Calculated properties

Crystal, Space group, Method, Remark, E_f [eV per atom], experiment
rhombohedral Mg5HgCdS7, R3m, DFT (PBEsol), -, -1.13, -
tetragonal ZnZrSc2, P4/mmm, r2SCAN+rVV10, doubtful: it includes the strain energy of another functional's geometry, -0.21, -
CsGeTlCl6, P312, PET-MAD-S 1.6+D3(BJ) (machine-learned potential), -, -1.25, -
CsIF2, P63/mmc, r2SCAN+D3(BJ), doubtful: it includes the strain energy of another functional's geometry, -2.09, -
L12 AgCu3, Pm-3m, HSE06 hybrid DFT, -, 0.06, -
monoclinic TiGaAl3O8, Cm, DFT (PBEsol), -, -2.85, -
rhombohedral InCuTe2, R3m, rev-vdW-DF2, doubtful: it includes the strain energy of another functional's geometry, -0.16, InCuTe2 (I-42d): formation enthalpy -107.1 kJ/mol
HfPd2Al, P4/mmm, HSE06 hybrid DFT, doubtful: it includes the strain energy of another functional's geometry, -0.87, -
orthorhombic Fe6Mo2CrSi3, Immm, HSE06 hybrid DFT, -, 0.30, -
LiZrRuAs, F-43m, r2SCAN meta-GGA, -, -0.69, -
tetragonal SnNi6Hf, P4/mmm, PET-OMat-S (machine-learned potential), -, -0.36, -
trigonal ZnHgBe2Te4, P3m1, DFT (PBEsol), -, -0.24, -
orthorhombic ZnSnSe2, Pmmn, DFT-LDA, doubtful: it includes the strain energy of another functional's geometry, -0.41, -
orthorhombic AlGaInAs3, C2221, r2SCAN+D4, doubtful: it includes the strain energy of another functional's geometry, -0.47, -
orthorhombic AlIn3As2P2, Cmm2, DFT (PBEsol), -, -0.26, -
LuInF4, C2/c, PET-MAD-S 1.6 (machine-learned potential), -, -3.51, -
rhombohedral GaIn4AsP4, R3m, r2SCAN meta-GGA, -, -0.38, -
rhombohedral Ga2BaAs2, R-3m, r2SCAN+D4, doubtful: it includes the strain energy of another functional's geometry, -0.75, -
tetragonal Ga5ZnSc, P4/mmm, SevenNet-0 (machine-learned potential), -, -0.26, -
HfTi2AlB, P4/mmm, DFT-LDA, -, -0.36, -
rhombohedral NiLaSi2, R3m, r2SCAN meta-GGA, -, -0.69, -
monoclinic Mg2Ba4Sb3As, Cm, PBEsol+D3, doubtful: it includes the strain energy of another functional's geometry, -0.97, -
Ta2GaGe, R3m, rev-vdW-DF2, -, -0.01, -
CaSb2O6, C2/m, r2SCAN meta-GGA, -, -1.94, -